compound, case, functional, remark, shortest bond length Al-Ru [Å], longest bond length Al-Ru [Å], shortest bond length Al-Al [Å], longest bond length Al-Al [Å], bond length Al-Cl (to the adsorbate) [Å]
clean RuAl(110) surface, "surface Al atom (bonded to 6 Ru and 3 Al, and to Cl of the adsorbate; level with the adsorbate-free surface's top heavy atom) beside reacted SiHCl3 (split into Cl2Si (on Ru), H (on Ru) and Cl (on Al and Ru)), coverage 1.00 × 10¹⁴ cm⁻²", r2SCAN+rVV10, other products may be lower, 2.53, 2.67, 2.92, 2.97, 2.43